Simulation summary

Calculations on Si(Ga)-Zn(Ga) in monoclinic Ga2O3 (q = 0, 4-coordinate Ga site, point group C1) with PBEsol at r2SCAN's lattice yield a mean distance from Si to 4 O neighbours (for the defect's Si) of 1.659 Å.